Computed values

TaS5 (space group P21/m), sheet, 1 layer by rVV10 -> density of states within about 0.2 eV of the Fermi energy 0.310 states/eV per atom
Mn2CoO6 (space group No. 162) by DFT (r2SCAN) -> max. atomic spin moment ms 2.891 μB
Ti2RhS4 (space group No. 12), (110)-oriented surface, d_slab = 9.7 Å by PET-MAD-S 1.6 (machine-learned potential) -> surface formation energy 0.9 J m-2
CaCo2SiP (space group No. 107), Fe substitutional on Co, 1 of 10 replaced by DFT (LDA) (remark: doubtful: it includes the strain energy of another functional's geometry) -> substitution energy 0.0 eV
Pb3SSe2 (space group No. 15), (010)-oriented surface, d_slab = 19.2 Å by DFT (LDA) -> conduction band minimum below the vacuum level 4.7 eV
AsSe2, neutral Se vacancy (next to 1 As) in a sheet, 30-atom supercell, Se-rich conditions by DFT (LDA) (remark: doubtful: it includes the strain energy of another functional's geometry) -> defect formation energy 1.3 eV
TiV5, (110)-oriented film, ≈14-Å-thick layer, film plane {211} in the underlying cubic frame, outermost V exchanged for Nb by DFT (LDA) -> density of states within about 0.2 eV of the Fermi energy 1.443 states/eV per atom
MnBr2 (space group No. 186), neutral Mn vacancy, 24-atom supercell, Br-rich conditions by DFT (LDA) (remark: doubtful: it includes the strain energy of another functional's geometry) -> defect formation energy -1.5 eV